DFT results

formula & space group & method & result \\
\hline
BiCoF$_5$ & C2/c, No. 15 & r²SCAN+U & hole effective mass along b 16 m_0; hole effective mass at 9 degrees from the crystallographic a direction 19 m_0; hole effective mass m$_h$* at 9° from the (001) normal 41 m_0 \\
Na3InS3 & C2/c & r²SCAN+rVV10 & elastic modulus c$_{46}$ 1.8 GPa \\
RbCdAuS$_2$ & P2/c, No. 13 & r²SCAN+rVV10 & calculated lowest direct energy gap with spin–orbit effects 2.66 eV \\
TaIr2Cu & I4/mmm & r2SCAN & Im ε$_{inter}$ at ħω = 0.5 eV 56; Im ε$_{inter}$ at ħω = 0.75 eV 36; Im ε$_{inter}$ at ħω = 1 eV 29; Im ε$_{inter}$ at ħω = 1.25 eV 28; Im ε$_{inter}$ at ħω = 1.5 eV 24; Im ε$_{inter}$ at ħω = 2 eV 15 \\
promethium sesquioxide & C2/m, No. 12 & r2SCAN & bulk modulus K 138 GPa \\
SrMgIn$_2$Ga$_2$ & P$\bar{3}$m1, No. 164 & r2SCAN & Re ε$_r$ at 633 nm wavelength -16; imaginary part of the dielectric function at 633 nm 28 \\
Y3AuS6 & P-1 & r²SCAN+SOC & spin splitting of the valence band 0.00 meV; k-linear spin-splitting coefficient of the valence band 0.00 eV Å; spin-splitting energy ΔE (CB) 0.00 meV; linear spin-splitting coefficient of the conduction band 0.00 eV Å \\
uranium(V,VI) oxide & Cmmm, No. 65 & r²SCAN+U & shortest U–O bond length 2.07 angstrom \\
ZnS$_2$O$_6$·6H$_2$O & P$\bar{1}$, No. 2 & r²SCAN+rVV10 & electron mass in a direction 3° away from the perpendicular to the b–c plane 0.70 m_0; effective electron mass at 14° to the b* axis 0.74 m_0; electron mass 10° off the c-axis 2.5 m_0 \\
CeAg2TeO6 & R-3 & r2SCAN & conduction-band density-of-states effective mass 28 m_0; effective density of states for electrons at room temperature 3.7e+21 cm⁻³; energy separation to the next conduction band 0.07 eV; hole effective mass m$_p$* 3.5 m_0; hole DOS mass m$_{dh}$ 9.5 m_0; effective density of states for holes at room temperature 7.3e+20 cm⁻³ \\
BaSr$_2$RhIn & P4/mmm, No. 123 & r2SCAN & cell volume per atom 36 Å³/atom \\
La$_2$Pd$_3$GaSi$_4$ & P$\bar{4}$m2, No. 115 & r2SCAN & shear modulus μ 49.5 GPa; Young's modulus E 130 GPa; ν 0.32; crystallographic density D$_x$ 7.01 g/cm3; bulk modulus under hydrostatic loading 120 GPa; A$_U$ 0.21 \\
Mg$_3$Au$_2$ & P$\bar{3}$m1, No. 164 & r2SCAN & shortest Mg–Au bond length 2.74 angstrom \\
CoCr2Te4 & C2/m & r2SCAN & volume magnetization μ$_{0M}$ 0.53 T; electron spin polarisation at ε$_F$ 23 % \\
TeSe$_2$O$_6$ & P2$_1$/c, No. 14 & r2SCAN & average Bader volume per Te atom 14.0 Å^3; average Bader volume per Se atom 17.1 Å^3; average Bader volume per O atom 16.6 Å^3 \\
La$_2$Ir$_3$GaGe$_4$ & P$\bar{4}$m2, No. 115 & r2SCAN & resistivity–mean free path product along the worst axis 33.1 ×10⁻¹⁶ Ω m² \\